DFT results

* LaAu4Ag (space group F-43m, cubic): OFR2 near-Fermi-level density of states (DOS, window half-width ≈ 0.2 eV) 0.534 states/eV per atom